Computed values

compound, space group, system, method, remark, result, measured
Ge2Si, P-3m1, -0.75% biaxial strain in the (0001) plane, PBEsol on HSE06 bands with spin–orbit coupling, -, electron mobility at 300 K (normal to the strained plane) 1043 cm²/(V s), -
Al2PSb, R3m, +1.2% biaxial strain in the (0001) plane, PBEsol on HSE06 bands with spin–orbit coupling, doubtful, "electron mobility at 300 K (normal to the strained plane) 1213 cm²/(V s); hole mobility at 300 K (mean over directions) 595.7 cm²/(V s); hole mobility at 300 K (in the strained plane, on average) 829.9 cm²/(V s); hole mobility at 300 K (normal to the strained plane) 127.3 cm²/(V s)", -
InAlP2, P-4m2, +0.5% biaxial strain in the (110) plane, PBEsol on HSE06 bands with spin–orbit coupling, doubtful, electron mobility at 300 K (normal to the strained plane) 182.0 cm²/(V s), "Al0.5In0.5P (alloy, F-43m): electron mobility = 400 cm²/(V s) (1e+17 carriers per cm³, 300 K, n-type, Se-doped)"
GaBP2, P3m1, +0.8% biaxial strain in the (10-10) plane, PBEsol on HSE06 bands with spin–orbit coupling, doubtful, electron mobility at 300 K (normal to the strained plane) 353.2 cm²/(V s), -
GeS, P3m1, -1% biaxial strain in the (0001) plane, PBEsol on HSE06 bands with spin–orbit coupling, doubtful, electron mobility at 300 K (normal to the strained plane) 74.73 cm²/(V s), -
SiC, P4_2/mnm, +0.8% biaxial strain in the (001) plane, PBEsol on HSE06 bands with spin–orbit coupling, doubtful, "electron mobility at 300 K (normal to the strained plane) 1168 cm²/(V s); hole mobility at 300 K (mean over directions) 359.5 cm²/(V s); hole mobility at 300 K (in the strained plane, on average) 480.9 cm²/(V s); hole mobility at 300 K (normal to the strained plane) 116.7 cm²/(V s)", "unstrained SiC (phase not stated): hole mobility = 40 cm²/(V s) (single crystal, 300 K); unstrained SiC (α): electron mobility = 400 cm²/(V s) (300 K, pure material, phonon-limited)"